Calculated properties

Within PBEsol, ordered W0.5Mo0.5O3 (P4cc, no. 103) (biaxially strained by +1% in the (110) plane) (remark: doubtful) is found to have an electron effective mass m* of 0.24 mₑ. Within SevenNet-0+D3(BJ) (machine-learned potential), ordered Mg0.5Zn0.5In2O4 (F-43m, no. 216) is found to have a compression modulus of 138 GPa. WSiC2 (P3m1) (-0.75% biaxial strain in the (0001) plane) was studied in MACE-MPA-0 (machine-learned potential), where its strain energy equals 1.630 meV/atom and its avg. in-plane stress (+ = tension) equals -3.120 GPa. intermetallic CuGaAl (Fmmm, no. 69) was studied in PET-MAD-S 1.6 (machine-learned potential), where its ΔHf equals -0.08 eV per atom. Within HSE06@PBE, cesium gold gallium chloride (Cs2AuGaCl6) (Pmn21, no. 31) (at 4 GPa) is found to have a calculated Eg of 2.21 eV. MgPb3S2Se2 (Cm, no. 8) was studied in PET-OMAD-S (machine-learned potential), where its volume equals 25.0 Å³/atom. hafnium tantalum nitride (Hf2Ta3N5) (R-3m, no. 166) (in the unit cell of Hf2W3N5) was studied in PBEsol, where its near-Fermi-level density of states (DOS, window half-width ≈ 0.2 eV) equals 0.359 states/eV per atom. PtCu2 (P-3m1) (on the lattice of PtNi2) was studied in r2SCAN, where its near-Fermi-level density of states (DOS, window half-width ≈ 0.2 eV) equals 0.336 states/eV per atom and its average band velocity magnitude at EF equals 8.746 10⁵ m/s.